Calculated properties

r²SCAN+rVV10 gives the reaction La-O + HCl → La-Cl + H-O of one molecule with one La-O bond in a-LaAlO3 (attack at the La of one LaO8 unit, on a typical 2.43 Å bond whose leaving O is shared by 4 La at 103°, 105° and 110° to it) (remark: this method missed its lab check on reaction energies; a learned potential made the glass; other bonds change too; the search is unsure in glasses with a metal; the molecule falls apart with no barrier; the attacked bond doesn't fully break; includes a lasting rearrangement of the glass) a ΔrE relative to the infinitely separated molecule and glass, negative if exoergic of -0.34 eV.
optB88-vdW//rev-vdW-DF2 gives the reaction Si3H8* → SiH3SiH2* + SiH3* on Ru/Si-terminated CsCl-type RuSi(110) precovered with 3.1 PF3 per nm² (in-plane cell area 0.97 nm²) (remark: not checked against measurements; an adsorbate has partly split; it may split as it lands) a ΔEr (each adsorbed species calculated separately) of -0.96 eV.
ωB97M-V//r²SCAN+rVV10 predicts that the etch step (*N)2SiF2 + HF(g) + NH3(g) → (*N)SiF3 + *NH + NH3(g) (HF breaking the Si-N back bond, with NH3 as the proton's relay; once the site has reacted with 1 HF; the site also has a dative bond to *NH2) on β-Si3N4(0001) with 6.0 NH2 and 6.0 NH per nm² (1.50 nm² cell) (remark: not checked against measurements; other bonds change too) has a ΔE (separated reactants → separated products, best site) of -1.59 eV.
RPBE//r²SCAN+rVV10 predicts that the etch step ClF3(g) → Cl (on 3 Ni) + 3 F (each on 3 Ni) (ClF3 breaking its Cl-F bond) on pristine Ni(111) surface (surface area of 0.83 nm² per cell) (remark: not checked against measurements) has a reaction energy referenced to the separated reactants of -7.05 eV.
rev-vdW-DF2//r²SCAN+rVV10 predicts that the etch step *OH + *OH → *O + H2O(g) (H2O forming from OH and a neighbouring OH; once the site has reacted with 2 HBr) on bare hex-La2O3(0001) (simulation cell of 1.20 nm²) (remark: not checked against measurements; the initial surface may have a lower form) has a net energy change of the reaction ending in isolated products of 1.42 eV.
RPBE//rev-vdW-DF2 predicts that the reaction Zr(CH3C(CH2)CH3)I3* → ZrI3* + CH3C(CH2)CH3* on Al-terminated D023-ZrAl3(110) (remark: this method puts whole depositions too far uphill) has a ΔEr (each adsorbed species calculated separately) of -0.10 eV.
rev-vdW-DF2 predicts that the reaction C2H2* → 2 CH* on Al/Cu-terminated θ-CuAl2(101) (remark: not checked against measurements) has a ΔEr (each adsorbed species calculated separately) of 0.79 eV.
rev-vdW-DF2 predicts that the surface reaction CH3C(CH)(O)O(ads) + O(ads) → CH3C(C)(O)O(ads) + OH(ads) on Ir(100) (remark: not checked against measurements) has a ΔEr (each adsorbed species calculated separately) of 0.07 eV.